Simulation summary

compound, space group, system, method, remark, surface energy [J/m²]
(110) Hf2RhZn surface, P4/mmm, 9.3 Å thick film, r2SCAN meta-GGA, -, 1.8
(101) Sr6Sb3O2 surface, I4/mmm, 14.6 Å thick film, MACE-MPA-0 (machine-learned potential), -, 0.6
Sc3IrRh2Sn3, P-62m, "(10-10) surface, 6.4 Å film", r2SCAN+SOC, doubtful: it includes the strain energy of another functional's geometry, 1.5
(001) TlCO2H surface, Pnna, 11.7 Å thick film, WC, doubtful: it includes the strain energy of another functional's geometry, 0.2
(101) SrGa6 surface, P4/nbm, 4.8 Å thick film, GGA-PBEsol, "doubtful: the cells may differ in a second way, such as a distortion that only some of them made, so their differences needn't come from the stated change", 0.7
(110) Mg3La4Sc surface, P4/mmm, 11.0 Å thick film, PET-OMat-S (machine-learned potential), -, 0.7
(110) MgTi4Rh5 surface, P4/mmm, 6.6 Å thick film, r2SCAN meta-GGA, -, 1.7
monoclinic Cu2SiS3, Cc, "(010) surface, 11.0 Å film", MACE-MPA-0 (machine-learned potential), -, 0.4